UTe4Br5 (P-1) by r2SCAN+rVV10 → valence-band separation Ev1 − Ev2 within the VBM spin channel 0.00 eV
Na3La2PuS6 (C2/m) by r2SCAN+rVV10 → valence-band separation Ev1 − Ev2 within the VBM spin channel 0.13 eV, separation of the valence-band edges of the two spin channels 1.55 eV